When an isolated pair of neutral Hf and Hg atoms (lowest electronic state found, relative to the separate atoms) is calculated with scalar-relativistic CCSD(T) (remark: not checked against measurements; lacks spin-orbit coupling, which matters here), the interaction energy (1.8 Å apart) is 11.76 eV, the interaction energy (2 Å apart) is 5.230 eV, the interaction energy (2.2 Å apart) is 2.106 eV, the interaction energy (2.4 Å apart) is 0.678 eV, the interaction energy (2.6 Å apart) is 0.076 eV and the interaction energy (2.8 Å apart) is -0.137 eV.